Calculated properties

DFT-PBE predicts that Ge substituting for Ga in chalcopyrite AgGaS2 (I-42d) (1 in 8) has an a-axis length of 5.792 angstrom, a unit-cell edge length c of 10.76 angstrom, a ⟨d⟩ from the doped site to its 4 NNs of 2.420 angstrom and a volumetric strain based on volume per atom of 1.024 %.
HSE06@PBE gives a 2D slab of β-InSe (1L) a valence band maximum below the vacuum level of 6.43 eV.
DFT-r2SCAN predicts that the (110) surface of monoclinic ordered Ge$_{0.875}$Si$_{0.125}$ (C2/m) (H-terminated 13.0 Å slab) (remark: doubtful: it includes the strain energy of another functional's geometry) has a surface energy γ relative to the bulk crystal and gas-phase H$_2$ of 0.294 J m⁻².
PBE0 predicts that ferroelectric LiTaO$_3$ has a computed largest energy gap near the Fermi level of 5.950 eV and a computed electronic gap between occupied and empty levels of 5.950 eV. In the lab, it shows a band gap of 4.7 eV.